Simulation summary

1. freestanding HfO<sub>2</sub> membrane with (101) faces and 5 cation layers, derived from the tetragonal P42/nmc polymorph, indexed with a = 3.6 Å, b = 3.6 Å, c = 5.2 Å, 4 × (O → 2 F) per 45 Å² surface cell on each side: r2SCAN+rVV10 (remark: not checked against measurements; it may have no barrier to the lower form; only metastable) mean bond length of O bound to 4 cations (at the surface) 2.23 Å, mean Bader charge of O bound to 4 cations (at the surface) -1.31 e
2. unsupported (0001) nanosheet of 6 cation layers taken from the wurtzite polymorph of ZnO (P6_3mc), 2×2 slab, positive and negative faces covered with OH⁻ and H⁺, respectively, at 1 per 36 Å² each: r2SCAN+rVV10 (remark: not checked against measurements) mean bond length of O bound to 4 cations (at the polarization's positive face) 1.98 Å, mean Bader charge of O bound to 4 cations (at the polarization's positive face) -1.26 e, mean bond length of OH bound to 3 cations (at the polarization's positive face) 2.18 Å, mean Bader charge of OH bound to 3 cations (at the polarization's positive face) -0.71 e